CsTl<sub>2</sub>AsO<sub>4</sub> (Imm2) by r²SCAN → As 4s PDOS per atom integrated over occupied states 0.5, VBM-referenced center of mass of the occupied As 4s partial DOS -8.09 eV, As 4p PDOS per atom integrated over occupied states 1.2, VBM-referenced center of mass of the occupied As 4p partial DOS -4.43 eV, O 2p PDOS per atom integrated over occupied states 5.0, VBM-referenced center of mass of the occupied O 2p partial DOS -2.27 eV
Ta<sub>5</sub>Al<sub>4</sub> (P6<sub>3</sub>/mcm) by r²SCAN → Ta 5d PDOS per atom integrated over occupied states 4.1, centroid of the occupied Ta 5d PDOS (E<sub>F</sub> = 0) -2.21 eV, Al 3p PDOS per atom integrated over occupied states 2.3, centroid of the occupied Al 3p PDOS (E<sub>F</sub> = 0) -3.18 eV
ScPaTi2O8 (I-4) by r²SCAN → Sc 3d PDOS per atom integrated over occupied states 1.1, VBM-referenced center of mass of the occupied Sc 3d partial DOS -2.82 eV, Pa 6d PDOS per atom integrated over occupied states 1.5, VBM-referenced center of mass of the occupied Pa 6d partial DOS -3.75 eV, Pa 5f PDOS per atom integrated over occupied states 1.4, VBM-referenced center of mass of the occupied Pa 5f partial DOS -2.21 eV
Sc10Ge3As3 (P-62m) by r²SCAN → Sc 3d PDOS per atom integrated over occupied states 1.9, centroid of the occupied Sc 3d PDOS (E<sub>F</sub> = 0) -1.90 eV, Ge 4s PDOS per atom integrated over occupied states 1.4, centroid of the occupied Ge 4s PDOS (E<sub>F</sub> = 0) -8.91 eV, Ge 4p PDOS per atom integrated over occupied states 3.4, centroid of the occupied Ge 4p PDOS (E<sub>F</sub> = 0) -2.61 eV
C<sub>16</sub>H<sub>13</sub>BrO<sub>2</sub> (P2<sub>1</sub>) by r2SCAN+rVV10 → Br 4p PDOS per atom integrated over occupied states 5.0, VBM-referenced center of mass of the occupied Br 4p partial DOS -2.77 eV
Zr<sub>2</sub>TaRu<sub>5</sub>Si<sub>2</sub> (P4/mbm) by r²SCAN → Zr 4d PDOS per atom integrated over occupied states 2.8, centroid of the occupied Zr 4d PDOS (E<sub>F</sub> = 0) -2.97 eV, Ta 5d PDOS per atom integrated over occupied states 3.7, centroid of the occupied Ta 5d PDOS (E<sub>F</sub> = 0) -3.40 eV, Ru 4d PDOS per atom integrated over occupied states 7.4, centroid of the occupied Ru 4d PDOS (E<sub>F</sub> = 0) -3.20 eV
CaMg2Bi2 (P-3m1) by r2SCAN+rVV10 → Bi 6s PDOS per atom integrated over occupied states 1.8, VBM-referenced center of mass of the occupied Bi 6s partial DOS -10.75 eV, Bi 6p PDOS per atom integrated over occupied states 4.9, VBM-referenced center of mass of the occupied Bi 6p partial DOS -2.17 eV
Ba<sub>2</sub>CaSb<sub>2</sub> (P2<sub>1</sub>/c) by r2SCAN+rVV10 → Ba 5p PDOS per atom integrated over occupied states 6.0, VBM-referenced center of mass of the occupied Ba 5p partial DOS -13.30 eV, Sb 5s PDOS per atom integrated over occupied states 1.8, VBM-referenced center of mass of the occupied Sb 5s partial DOS -7.64 eV, Sb 5p PDOS per atom integrated over occupied states 5.0, VBM-referenced center of mass of the occupied Sb 5p partial DOS -0.76 eV
C<sub>5</sub>H<sub>4</sub>ClN<sub>2</sub>O<sub>2</sub>Rh (P2<sub>1</sub>/c) by r2SCAN+rVV10 → Rh 4d PDOS per atom integrated over occupied states 7.9, VBM-referenced center of mass of the occupied Rh 4d partial DOS -3.37 eV, C 2p PDOS per atom integrated over occupied states 2.5, VBM-referenced center of mass of the occupied C 2p partial DOS -6.69 eV, O 2p PDOS per atom integrated over occupied states 4.4, VBM-referenced center of mass of the occupied O 2p partial DOS -7.72 eV
C15H17NO2S (P21) by r2SCAN+rVV10 → N 2p PDOS per atom integrated over occupied states 3.9, VBM-referenced center of mass of the occupied N 2p partial DOS -4.62 eV, S 3p PDOS per atom integrated over occupied states 1.5, VBM-referenced center of mass of the occupied S 3p partial DOS -7.09 eV
NbPd<sub>2</sub>Ag (P4/mmm) by r²SCAN → Nb 4d PDOS per atom integrated over occupied states 4.1, centroid of the occupied Nb 4d PDOS (E<sub>F</sub> = 0) -2.38 eV, Pd 4d PDOS per atom integrated over occupied states 9.3, centroid of the occupied Pd 4d PDOS (E<sub>F</sub> = 0) -3.11 eV, Ag 4d PDOS per atom integrated over occupied states 9.9, centroid of the occupied Ag 4d PDOS (E<sub>F</sub> = 0) -4.44 eV
La<sub>2</sub>Nb<sub>2</sub>N<sub>5</sub> (C2/m) by r²SCAN → N 2p PDOS per atom integrated over occupied states 4.0, centroid of the occupied N 2p PDOS (E<sub>F</sub> = 0) -3.69 eV
V4ZnGeC2 (P-6m2) by r²SCAN → Ge 4p PDOS per atom integrated over occupied states 2.9, centroid of the occupied Ge 4p PDOS (E<sub>F</sub> = 0) -4.08 eV, C 2p PDOS per atom integrated over occupied states 3.3, centroid of the occupied C 2p PDOS (E<sub>F</sub> = 0) -4.67 eV
triclinic I10IrY6 (P-1) by r2SCAN+rVV10 → Y 4d PDOS per atom integrated over occupied states 2.0, VBM-referenced center of mass of the occupied Y 4d partial DOS -3.06 eV, Ir 5d PDOS per atom integrated over occupied states 7.8, VBM-referenced center of mass of the occupied Ir 5d partial DOS -2.91 eV, I 5p PDOS per atom integrated over occupied states 5.3, VBM-referenced center of mass of the occupied I 5p partial DOS -4.15 eV
K<sub>2</sub>Ba(SO<sub>4</sub>)<sub>2</sub> (R-3m) by r²SCAN → O 2p PDOS per atom integrated over occupied states 5.0, VBM-referenced center of mass of the occupied O 2p partial DOS -2.42 eV
BaSe<sub>2</sub>S (Cc) by r2SCAN+rVV10 → Ba 5p PDOS per atom integrated over occupied states 6.0, VBM-referenced center of mass of the occupied Ba 5p partial DOS -12.78 eV, Se 4p PDOS per atom integrated over occupied states 4.6, VBM-referenced center of mass of the occupied Se 4p partial DOS -2.19 eV, S 3p PDOS per atom integrated over occupied states 4.4, VBM-referenced center of mass of the occupied S 3p partial DOS -3.40 eV
C12H16Cu3N16O2 (C2/m) by r2SCAN+rVV10 → Cu 3d PDOS per atom integrated over occupied states 9.5, VBM-referenced center of mass of the occupied Cu 3d partial DOS -1.62 eV, C 2p PDOS per atom integrated over occupied states 2.5, VBM-referenced center of mass of the occupied C 2p partial DOS -6.31 eV, O 2p PDOS per atom integrated over occupied states 4.3, VBM-referenced center of mass of the occupied O 2p partial DOS -4.92 eV
Ca<sub>2</sub>TaWN<sub>5</sub> (Cmc2<sub>1</sub>) by r²SCAN → Ta 5d PDOS per atom integrated over occupied states 2.8, VBM-referenced center of mass of the occupied Ta 5d partial DOS -3.10 eV, W 5d PDOS per atom integrated over occupied states 3.5, VBM-referenced center of mass of the occupied W 5d partial DOS -4.36 eV, N 2p PDOS per atom integrated over occupied states 4.3, VBM-referenced center of mass of the occupied N 2p partial DOS -2.51 eV
NaCuAsO<sub>4</sub> (P2<sub>1</sub>/c) by r2SCAN+U → Cu 3d PDOS per atom integrated over occupied states 9.2, VBM-referenced center of mass of the occupied Cu 3d partial DOS -3.15 eV, As 4s PDOS per atom integrated over occupied states 0.5, VBM-referenced center of mass of the occupied As 4s partial DOS -8.52 eV, As 4p PDOS per atom integrated over occupied states 1.2, VBM-referenced center of mass of the occupied As 4p partial DOS -4.73 eV
sanguite (KCuCl3) (P21/c) by r2SCAN+U → K 3p PDOS per atom integrated over occupied states 6.0, VBM-referenced center of mass of the occupied K 3p partial DOS -11.59 eV, Cu 3d PDOS per atom integrated over occupied states 9.3, VBM-referenced center of mass of the occupied Cu 3d partial DOS -3.25 eV, Cl 3p PDOS per atom integrated over occupied states 5.6, VBM-referenced center of mass of the occupied Cl 3p partial DOS -1.67 eV
HgCdOSe (Pca2<sub>1</sub>) by r²SCAN → Se 4p PDOS per atom integrated over occupied states 5.0, centroid of the occupied Se 4p PDOS (E<sub>F</sub> = 0) -1.90 eV
Bi2Cu2O2TeS (P4mm) by r²SCAN → O 2p PDOS per atom integrated over occupied states 4.8, VBM-referenced center of mass of the occupied O 2p partial DOS -4.84 eV, Te 5s PDOS per atom integrated over occupied states 1.8, VBM-referenced center of mass of the occupied Te 5s partial DOS -11.48 eV, Te 5p PDOS per atom integrated over occupied states 4.7, VBM-referenced center of mass of the occupied Te 5p partial DOS -2.98 eV
LaZr2Zn (P4mm) by r²SCAN → La 5d PDOS per atom integrated over occupied states 2.7, centroid of the occupied La 5d PDOS (E<sub>F</sub> = 0) -1.40 eV, La 4f PDOS per atom integrated over occupied states 0.2, centroid of the occupied La 4f PDOS (E<sub>F</sub> = 0) -0.84 eV, Zr 4d PDOS per atom integrated over occupied states 3.1, centroid of the occupied Zr 4d PDOS (E<sub>F</sub> = 0) -1.46 eV
C<sub>8</sub>H<sub>10</sub>BrNO (P-1) by r2SCAN+rVV10 → C 2p PDOS per atom integrated over occupied states 2.8, VBM-referenced center of mass of the occupied C 2p partial DOS -4.63 eV, H 1s PDOS per atom integrated over occupied states 0.6, VBM-referenced center of mass of the occupied H 1s partial DOS -5.72 eV, O 2p PDOS per atom integrated over occupied states 4.6, VBM-referenced center of mass of the occupied O 2p partial DOS -3.38 eV
C<sub>6</sub>H<sub>6</sub>Br<sub>2</sub>Cl<sub>2</sub>CuN<sub>4</sub> (C2/c) by r2SCAN+rVV10 → H 1s PDOS per atom integrated over occupied states 0.6, VBM-referenced center of mass of the occupied H 1s partial DOS -7.30 eV, Br 4p PDOS per atom integrated over occupied states 5.6, VBM-referenced center of mass of the occupied Br 4p partial DOS -1.31 eV, Cl 3p PDOS per atom integrated over occupied states 5.0, VBM-referenced center of mass of the occupied Cl 3p partial DOS -3.94 eV
Tl<sub>4</sub>PaSe<sub>4</sub> (C2/m) by r2SCAN+rVV10 → Tl 6s PDOS per atom integrated over occupied states 1.8, VBM-referenced center of mass of the occupied Tl 6s partial DOS -5.58 eV, Tl 6p PDOS per atom integrated over occupied states 1.1, Pa 6d PDOS per atom integrated over occupied states 2.4, Pa 5f PDOS per atom integrated over occupied states 1.8, VBM-referenced center of mass of the occupied Pa 5f partial DOS -0.98 eV
LiAcZr2N4 (Cmcm) by r²SCAN → N 2p PDOS per atom integrated over occupied states 4.1, VBM-referenced center of mass of the occupied N 2p partial DOS -2.16 eV
SrAu<sub>9</sub>Zn<sub>2</sub> (I4<sub>1</sub>/amd) by r²SCAN → Au 5d PDOS per atom integrated over occupied states 9.8, centroid of the occupied Au 5d PDOS (E<sub>F</sub> = 0) -4.60 eV, Zn 3d PDOS per atom integrated over occupied states 10, centroid of the occupied Zn 3d PDOS (E<sub>F</sub> = 0) -7.80 eV
TaPt<sub>3</sub> (P6<sub>3</sub>/mmc) by r²SCAN → Ta 5d PDOS per atom integrated over occupied states 3.8, centroid of the occupied Ta 5d PDOS (E<sub>F</sub> = 0) -3.89 eV, Pt 5d PDOS per atom integrated over occupied states 8.9, centroid of the occupied Pt 5d PDOS (E<sub>F</sub> = 0) -4.04 eV
BiSc<sub>6</sub>Se<sub>3</sub>S<sub>2</sub> (C2/m) by r²SCAN → Se 4p PDOS per atom integrated over occupied states 4.8, centroid of the occupied Se 4p PDOS (E<sub>F</sub> = 0) -4.91 eV, S 3p PDOS per atom integrated over occupied states 4.7, centroid of the occupied S 3p PDOS (E<sub>F</sub> = 0) -5.82 eV
CsTi(SO<sub>4</sub>)<sub>2</sub> (P-1) by r2SCAN+U → Cs 5p PDOS per atom integrated over occupied states 6.0, VBM-referenced center of mass of the occupied Cs 5p partial DOS -7.56 eV, Ti 3d PDOS per atom integrated over occupied states 2.1, VBM-referenced center of mass of the occupied Ti 3d partial DOS -3.36 eV, S 3p PDOS per atom integrated over occupied states 1.2, VBM-referenced center of mass of the occupied S 3p partial DOS -8.32 eV
In(NH<sub>3</sub>)<sub>3</sub>Cl<sub>3</sub> (P-1) by r2SCAN+rVV10 → In 5s PDOS per atom integrated over occupied states 0.7, VBM-referenced center of mass of the occupied In 5s partial DOS -5.45 eV, In 5p PDOS per atom integrated over occupied states 0.9, VBM-referenced center of mass of the occupied In 5p partial DOS -2.43 eV, N 2p PDOS per atom integrated over occupied states 4.3, VBM-referenced center of mass of the occupied N 2p partial DOS -4.89 eV